Ti8N4O (No. 115), Cl substituting for N (ClN) (site 2 of 3), substituted fraction x = 1/8 by rMS-RPBEl (remark: doubtful: it includes the strain energy of another functional's geometry) → substitution energy E_sub 4.32 eV
Mo2V2S5Te3 (No. 8), Sb substituting for Te (Sb(Te)) (site 3 of 3), substituted fraction x = 1/6 by rVV10 → substitution energy E_sub 0.42 eV
IrSn2 (No. 225), Li substituting for Sn (LiSn), substituted fraction x = 1/16 by HSE06 hybrid DFT → substitution energy E_sub 0.38 eV
MgCdZn4O6 (No. 6), In substituting for Mg (InMg), substituted fraction x = 1/4 by PET-OMat-S+D3(BJ) (machine-learned potential) → substitution energy E_sub 2.79 eV
Cu3Nb2O8 (P-1), B substituting for Cu (site 1 of 2), 1 in 6 by BEEF-vdW (remark: not the ground state; doubtful: it includes the strain energy of another functional's geometry) → substitution energy E_sub -3.63 eV
Mo3Zn (No. 223), Cd substituting for Zn (CdZn), substituted fraction x = 1/8 by optB88-vdW (remark: doubtful: it includes the strain energy of another functional's geometry) → substitution energy E_sub 1.29 eV
Ta2CS2, Nb substituting for Ta (NbTa) in a sheet, substituted fraction x = 1/14 by PET-OMAD-S (machine-learned potential) → substitution energy E_sub 0.07 eV
Ba2CdPoO6 (No. 225), I substituting for Po (IPo), substituted fraction x = 1/4 by PET-MAD-S 1.6 (machine-learned potential) → substitution energy E_sub 0.65 eV
InAlPSb (No. 156), Bi substituting for Sb (BiSb) (next to 1 Al and 3 In), substituted fraction x = 1/18 by SevenNet-l3i5 (machine-learned potential) → substitution energy E_sub 0.53 eV
Fe13Ge3 (No. 221), Au substituting for Fe (AuFe) (site 2 of 4), substituted fraction x = 1/26 by r2SCAN meta-GGA → substitution energy E_sub 1.36 eV
Sr2SnO4 (No. 138), S substituting for O (SO) (site 1 of 3), substituted fraction x = 1/16 by MACE-MPA-0 (machine-learned potential) → substitution energy E_sub 3.79 eV
AuAg5 (No. 189), Pd substituting for Ag (PdAg) (next to 9 Ag and 3 Au), substituted fraction x = 1/30 by SOGGA (remark: doubtful: it includes the strain energy of another functional's geometry) → substitution energy E_sub -0.25 eV